- gas-phase dissociation PCl2(OiPr) → PCl(OiPr) + Cl: CCSD(T)//ωB97X-D3(BJ) (remark: not checked against measurements) bond dissociation energy at 0 K 3.55 eV
- hydroxylated (-111) surface of monoclinic HfO2 with 2.3 terminal and 2.3 bridging OH groups per nm², C atom (in C9H24HfN3; bonded to 3 H and C; one of 3 alike) of the adsorbed product of the step O-H* + Hf(NEtMe)4 → O-Hf(NEtMe)3* + HNEtMe, adsorbed at an areal density of 0.76/nm²: r2SCAN on r2SCAN+rVV10 geometries (remark: the product may have lower forms) Bader charge of C (ground state) -0.01 e, Bader charge of C (with the core hole, counting its charge) -1.07 e, adsorbate's gain of Bader electrons with the core hole (which overstates the charge transfer) 0.12, range of the initial-state C 1s shifts over the like atoms (highest less lowest) 0.13 eV